Computed values

## orthorhombic NaLiTe (space group Pnma, orthorhombic)
PET-OMat-S (machine-learned potential) results
formation enthalpy: -1.0 eV per atom

## WSeTe, two-dimensional structure, uniaxially strained by +0.5% along a shortest lattice vector
Stillinger-Weber (force field) results
strain energy Es: 0.272 meV atom⁻¹
uniaxial stress (tension positive): 0.511 N/m

## trigonal ordered InAs₀.₅Sb₀.₅ (space group P3m1, trigonal)
PET-MAD-S 1.6 (machine-learned potential) results
remark: without LO-TO splitting
highest Γ-point phonon frequency: 205 cm^-1

## SnSi5 (space group P3m1), -1% biaxial strain in the (0001) plane
GGA-PBE results
strain energy Es: 2.509 meV atom⁻¹
average in-plane stress (tensile positive): -1.743 GPa